Crystal	Space group	Theory	Result
SrGeN2	I-42d	DFT (r2SCAN)	average partial charge on strontium by Bader partitioning 1.50 e; average partial charge on germanium by Bader partitioning 1.98 e; average partial charge on nitrogen by Bader partitioning -1.74 e
Mn3Ta2Ti3	Immm, No. 71	DFT (r2SCAN)	average partial charge on titanium by Bader partitioning 1.05 e; average partial charge on tantalum by Bader partitioning -0.16 e; average partial charge on manganese by Bader partitioning -0.94 e
Au4PdSc	C2/m, No. 12	DFT (r2SCAN)	average partial charge on scandium by Bader partitioning 1.71 e; average partial charge on palladium by Bader partitioning -0.16 e; average partial charge on gold by Bader partitioning -0.39 e
U3Ni2P4	C2/m	DFT (r2SCAN)	average partial charge on uranium by Bader partitioning 1.58 e; average partial charge on nickel by Bader partitioning 0.04 e; average partial charge on phosphorus by Bader partitioning -1.21 e
AuAgK2H6	I4/mmm, No. 139	DFT (r2SCAN)	average partial charge on potassium by Bader partitioning 0.83 e; average partial charge on silver by Bader partitioning 0.09 e; average partial charge on gold by Bader partitioning -0.02 e; average partial charge on hydrogen by Bader partitioning -0.29 e
GaBiO3	Pcca, No. 54	DFT (r2SCAN)	average partial charge on bismuth by Bader partitioning 1.96 e; average partial charge on gallium by Bader partitioning 1.95 e; average partial charge on oxygen by Bader partitioning -1.30 e
SnZrTe3	Pnma, No. 62	r2SCAN+rVV10	average partial charge on zirconium by Bader partitioning 1.79 e; average partial charge on tin by Bader partitioning 0.68 e; average partial charge on tellurium by Bader partitioning -0.82 e
Ga6Zr2Y	P6/mmm, No. 191	DFT (r2SCAN)	average partial charge on yttrium by Bader partitioning 1.57 e; average partial charge on zirconium by Bader partitioning 1.44 e; average partial charge on gallium by Bader partitioning -0.74 e
Rb3NpO4(OH)2·3H2O	C2/c, No. 15	DFT (r2SCAN)	average partial charge on rubidium by Bader partitioning 0.89 e; average partial charge on neptunium by Bader partitioning 2.91 e; average partial charge on oxygen by Bader partitioning -1.16 e; average partial charge on hydrogen by Bader partitioning 0.61 e
IrBa3KO6	R-3c, No. 167	DFT (r2SCAN)	average partial charge on potassium by Bader partitioning 0.79 e; average partial charge on barium by Bader partitioning 1.55 e; average partial charge on iridium by Bader partitioning 1.89 e; average partial charge on oxygen by Bader partitioning -1.22 e
HfP2	I4/mcm, No. 140	DFT (r2SCAN)	average partial charge on hafnium by Bader partitioning 1.87 e; average partial charge on phosphorus by Bader partitioning -0.93 e
GaMgNd	P-62m, No. 189	DFT (r2SCAN)	average partial charge on neodymium by Bader partitioning 1.26 e; average partial charge on magnesium by Bader partitioning 1.31 e; average partial charge on gallium by Bader partitioning -2.57 e